Compound & Symmetry & System & Theory & Result \\
\hline
Li2H4TeO6 & C2/m & - & r2SCAN+rVV10 & shear modulus G 38 GPa; Young's modulus of elasticity 93 GPa \\
Cu3GeNb3O11 & R-3c & - & r2SCAN+U & ρ 5.94 g cm⁻³; signed distance to the hull of all other phases (positive above) 25 meV/atom \\
Rb2Ni2C6O15 & R-3c & - & r2SCAN+U & bulk modulus B 38 GPa \\
CeNi3 & P6_3/mmc & - & r2SCAN+rVV10 & ρ 9.37 g cm⁻³; signed distance to the hull of all other phases (positive above) 83 meV/atom; cohesive energy per atom 5.01 eV atom⁻¹; density of states at the Fermi energy 0.24 per eV per atom \\
Sr2HgO3 & R-3m & - & the study of doping limits (r2SCAN+rVV10, against HSE06's band edges) & p-type Fermi-level pinning energy above the valence-band maximum 0.10 eV \\
Y2NiSn6 (131) surface & Cmmm & spin-restricted & r²SCAN & γ_surf 0.88 J m⁻² \\
ordered SiTe0.25Se1.75 & P2 & - & r²SCAN & ρ 3.98 g cm⁻³; signed distance to the hull of all other phases (positive above) 23 meV/atom; cohesive energy per atom 3.67 eV atom⁻¹ \\
GeB4O7 & P2/c & - & r²SCAN & net spin moment 0.00 Bohr magnetons per atom \\